Q: What does PET-OMAD-S (machine-learned potential) give for hexagonal NiTe?
A: The K_0 is 108 GPa.
Experiment gives NiTe (P63/mmc) a bulk modulus of 103 GPa.

Task: estimate the HSE12s+SOC result for Ti3Sn (Pm-3n).
Answer: computed band gap 0.0 eV

Task: estimate the WC result for KHBr2 (R-3m) (on the lattice of KHCl2).
Answer: computed smallest direct gap 4.970 eV

Task: estimate the r2SCAN result for the magnesium zinc oxide Mg2ZnO3 (Immm) ([010], [100] shear strain component = +3.6%).
Answer: average distance from each atom to its closest neighbor 2.096 Å, shortest center-to-vertex distance in the O coordination polyhedron 2.090 Å and distance from oxygen to the furthest atom in its first coordination sphere 2.141 Å